Simulation summary

With HISS + transition-state theory with r²SCAN prefactors, we obtain for interstitial H in amorphous In-Si-Zn-O with an In:Si:Zn atomic ratio of 3:1:2 (mean across samples) (remark: a learned potential made the glass; the activation energy is too high, to judge by measurements on In-Ga-Zn oxides) a log10 D (cm²/s) at 100 °C, q = +1 of -18.2, a log10 D (cm²/s) at 200 °C, q = +1 of -14.6, a log10 D (cm²/s) at 300 °C, q = +1 of -12.3 and a log10 D (cm²/s) at 400 °C, q = +1 of -10.7.

Calculations on the reaction Co(tmeda)Cl2* → Co(tmeda)Cl* + Cl* on Si-terminated CoSi2(111) precovered with 8.1 H per nm² (1.49 nm² cell, tmeda: tetramethylethylenediamine) with RPBE//rev-vdW-DF2 (remark: the layer has a lower arrangement that the search missed; the barrier may be far too high, as the path may not begin at the reactant's lowest pose; the barrier may be far too high, as the top wasn't joined to the reactant; no saddle, as the path falls straight to the products) yield an apparent barrier along the proposed path, referenced to the gas-phase reactant of 0.00 eV.

With DFT-r2SCAN, we obtain for Si diffusion along the Σ5 (001) twist grain boundary in bcc W (remark: this method missed its lab check) a segregation energy from the energetically most favorable site in bulk tungsten (negative if exothermic) of -1.63 eV.

With DFT-HSE06, we obtain for an S-decorated N vacancy near the SiO2/Si3N4 interface (1.1 Å from interface 1 on the amorphous SiO2 side) (remark: one site in one model; this method missed its lab check) a Fermi level above the amorphous Si3N4 VBM at which charge states +1 and -1 have equal formation energy of 2.67 eV.

With PBE0-D3(BJ) on r²SCAN+rVV10 geometries, we obtain for the reaction Se-Se + H2O → Se-OH + H-Se of one molecule with one Se-Se bond in amorphous phase of As2Se3 (at one 2.46 Å bond picked for a low transition state, with the attacked Se bonded to 1 As and 1 Se, and the leaving Se to 1 As and 1 Se at an angle of 80° to the bond) (remark: a learned potential made the glass) a calculated supercell bandgap at the Γ point prior to insertion of the molecule of 2.58 eV, a calculated zone-center band gap of the supercell with the intact molecule next to the reaction site of 2.53 eV, a calculated supercell bandgap at the Γ point in the transition state of 2.55 eV and a calculated band gap Eg of the simulation cell (Γ point, product) of 2.60 eV.

With rev-vdW-DF2, we obtain for an ordered monolayer of the thiol C8H18S (R-SH → RS* + H*, R = octyl, H* on a surface anion) on adsorbate-free hexagonal-phase La2O3(0001) (coverage 4.99 molecules nm⁻², 2 per surface cell) (remark: not checked against measurements; includes a rearrangement of the surface) a reaction energy per molecule relative to the uncoated surface and gas-phase molecules (negative = favorable) of -1.41 eV and a grafting energy per unit area from the vapour onto the ungrafted surface (negative = favourable) of -7.0 eV/nm².

With DD-PBE0 on HSE06 geometries, we obtain for Mn on Ga's site next to P on N's site in wurtzite GaN in P63mc (charge +1, spin 3/2, about Cs symmetry, nucleus: Ga with 4 N at 1.92 to 1.98 Å, 2.89 Å from the atom with the most spin, mean of 2 alike) (remark: the isotropic part lacks core polarization) a Fermi contact term for ⁶⁹Ga of 14.8 MHz and a b(⁶⁹Ga) (axial hf term, A∥ = a + 2b) of 1.16 MHz.

With RPBE on r²SCAN geometries, we obtain for V on Ti's site in amorphous Ti47N33O20 (mean over sites) (remark: not checked against measurements; a learned potential made the glass) a formation energy of the substitutional atom, bulk V and Ti references of 1.12 eV.

With r²SCAN+rVV10, we obtain for α-quartz SiO2(10-10) with 7.6 vicinal silanols per nm², after replacing 5.3 OH per nm² by F (1.31 nm² cell) a ⟨q_Bader⟩ before modification, surface Si sites taking up 1 added F of 3.35 e, a final-state mean Bader charge of surface silicon bonded to 1 added F of 3.37 e, a pre-modification average Si–O back-bond distance (bonds that remain unbroken) at surface Si sites that bind 1 added F of 1.617 Å and a post-modification average Si–O back-bond distance (unbroken bonds) at surface Si sites with 1 added F of 1.609 Å.

With r²SCAN + transition-state theory with a kT/h prefactor, we obtain for a threefold-coordinated Si atom with one dangling bond and three C neighbours, near the interface between SiO2 and 4H-SiC(11-20) (0.8 Å into the 4H-SiC from interface 1, total charge +1, reaction: Si-H + H in a bond of the channel → bare Si + H2) (remark: one path at one site in one model; the bonds that change differ from those named; the H2 is bound to the site; may include a change elsewhere in the stack; the same calculation in HSE06 missed its lab check) a log10 of the ZPE-corrected forward rate constant in s⁻¹ at 125 °C of 1.4, a log10 of the ZPE-corrected forward rate constant in s⁻¹ at 400 °C of 6.3, a decadic logarithm of the ZPVE-corrected rate constant of the reverse reaction in s⁻¹ at 125 °C of 3.4 and a decadic logarithm of the ZPVE-corrected rate constant of the reverse reaction in s⁻¹ at 400 °C of 7.5.

Calculations on acid hydrolysis of the Zr–O bond in the ZrO2 cluster model Zr(OH)3-OZr(OH)3 by aqueous H3O⁺ (2 additional explicit water molecules, 1 M etchant, hydrolysis) with PBE0-D3(BJ)/SMD//B3LYP-D4 (remark: this method missed its lab check; includes the metal's uptake of water; the metal may hold too few waters; forms with a further bridge, which can be much lower, were left out) yield a G(reactant complex) − G(separated reactants) at 25 °C of -72.9 kJ/mol, a ΔG‡ (Zr–O cleavage, 25 °C, vs. separated reactants) of -33.5 kJ/mol and a G_rel of the product complex (25 °C, reference: infinitely separated reactants) of -44.0 kJ/mol.

With DD-PBE0 on HSE06 geometries, we obtain for the (Si_Al + Mg_Al) complex in sapphire (Al2O3) (charge -1, spin 1/2, about C1 symmetry, nucleus: Al with 6 O at 1.83 to 2.01 Å, 3.37 Å from the atom with the most spin) (remark: this charge is never the stable one; the isotropic part lacks core polarization) an isotropic hyperfine parameter a for ²⁷Al of 18.8 MHz and a ²⁷Al anisotropic hyperfine constant b (A∥ = a + 2b) of 1.17 MHz.

Calculations on hydrolysis of the Ti–O bond in the TiO2 cluster model Ti(OH)3-OTi(OH)3 by H2O in aqueous solution (1 additional explicit water molecule(s), neat water, hydrolysis pathway) with LC-ωPBE-D3(BJ)/SMD//B3LYP-D4 (remark: this method missed its lab check; the metal has fewer neighbors than in many solids, so may react far more easily than its film; the metal may hold too few waters; ωB97M-V's barriers on metals are below measured ones; forms with a further bridge, which can be much lower, were left out) yield a Gibbs free energy barrier at 25 °C (largest rise from the reactants or any preceding minimum) of 48.4 kJ/mol and a log10(k_Eyring/s⁻¹) per bond at 25 °C in pure water of 4.3.

With DFT-r2SCAN, we obtain for argon diffusing interstitially in rutile SnO2 in #136 (path: the lowest for long-range travel along one line, charge 0) (remark: not checked against measurements) a migration energy Em at ΔV/V0 = -1.5% (hydrostatic) of 0.272 eV, a migration energy Em at ΔV/V0 = +1.5% (hydrostatic) of 0.225 eV, a diffusion barrier at -2% equibiaxial strain in the (001) plane of 0.302 eV, a diffusion barrier at +2% equibiaxial strain in the (001) plane of 0.197 eV, a migration energy at -1% strain under uniaxial stress along [100], most favorable orientation of 0.248 eV and a migration energy at +1% strain under uniaxial stress along [100], most favorable orientation of 0.239 eV.

Calculations on Ga on Hf's site next to a vacancy of O in HfZrO4 in Pc (polar orthorhombic phase, Hf and Zr in alternate (001) planes, charge -2, spin 1/2, on the O site with 2 Hf and 1 Zr at a mean 2.11 Å, about C1 symmetry, nucleus: O with 1 Hf at 2.02 Å and 2 Zr at 2.03 to 2.11 Å, 5.68 Å from the atom with the most spin) with DFT-HSE06 yield an isotropic ¹⁷O HFCC of -11.9 MHz, an axial component of the ¹⁷O hyperfine tensor, (A∥ − A_iso)/2 of -1.37 MHz, an electric quadrupole interaction constant eQV_zz/h of O-17 of -0.93 MHz, an asymmetry parameter η of 0.77, an atomic spin population (Voronoi partitioning) of 0.021 electrons and a net s-electron spin within the atom's projector augmented-wave sphere of 0.001 electrons.

Calculations on vacancy-mediated zirconium diffusion in cubic RuAl intermetallic in #221 (starting from Zr_Ru + V_Ru, lowest-energy pair with Zr moved to the Al site) with DFT-r2SCAN (remark: not checked against measurements; the host rearranges differently round the pair and the lone vacancy) yield a binding energy of the solute–vacancy pair (positive values mean binding) of 0.42 eV.